Computed values

compound, symmetry, case, method, remark, result
AgCsTeS3, No. 14, "Mg substituting for Ag, substituted fraction x = 1/4", PET-OMat-S (machine-learned potential), -, substitution energy -2.04 eV
Zr2Hf2CN3, No. 156, "Bi substituting for Zr (next to 6 N), substituted fraction x = 1/8", PET-OMAD-S (machine-learned potential), -, substitution energy 6.73 eV
calcium zinc antimonide (Ca5Zn2Sb), No. 69, -, HSE06, -, DOS near E_F (about ±0.4 eV) 0.719 states/eV per atom
In2Al2N3P, Pm, -, HSE06, -, DOS near E_F (about ±0.4 eV) 0.026 states/eV per atom
lead cadmium telluride (Pb2CdTe3), No. 71, -, r²SCAN, -, cell length a 4.497 Å; unit cell dimension b 6.467 Å; unit-cell parameter c 13.46 Å
Mn3B2O6, No. 58, "N substituting for O (site 2 of 2), substituted fraction x = 1/24", r²SCAN, not the ground state, total spin moment m_s of the cell 59 μB; highest spin magnetic moment among all atomic sites 4.408 μB
indium gallium nitride (InGaN2), -, "thin (100)-oriented layer, t_film ≈ 8 Å, surface ∥ parent {11-20}_hex, Al replacing the outermost In", GGA-PBEsol, -, E_vac − E_VBM 5.58 eV
silver tin antimonide (AgSnSb), No. 61, -, GGA-PBEsol, "doubtful: the k-mesh, or the interpolation on it, may be too coarse", heat of formation 0.04 eV per atom